First-principles data

Task: estimate the r2SCAN result for MnCd4S5 (manganese cadmium sulfide) (P3m1).
Answer: magnetization M 0.50 μ_B/atom